NbV6W5 [Immm] | r²SCAN | unscreened Drude ħω_p 6.86 eV | lowest unscreened intraband plasma energy over electric-field directions 6.52 eV | lowest volume plasmon energy Ep 11.68 eV | αs (opaque sample) 35 % | fraction of daylight transmitted by a 10-nm-thick film 17 % | spectral width of the indefinite-permittivity range 0.00 eV